With DFT-r2SCAN, we obtain for Sc on Hf's site next to a vacancy of O in HfZrO4 (space group Pc) (on the O site with 2 Hf + 1 Zr neighbours at a mean 2.11 Å, net spin 1 μB at charge -2 and 0 μB at charge -3, in a metastable form at charge -2) (remark: the pair isn't bound at some charges; such energies were too low in their lab check) a vertical photoionization energy (electron release from charge -3) of 0.99 eV.